Simulation summary

Q: What does rev-vdW-DF2//r2SCAN+rVV10 give for the removal of one surface atom as GeF4(g) on Ge(100)-(2×1), with one H on each dimer atom, after replacing 6.3 H per nm² by F (1.28 nm² cell) (remark: not checked against measurements; an upper bound)?
A: The lowest-energy removal cost among the sites examined, any ligands taken off the surface is 2.97 eV.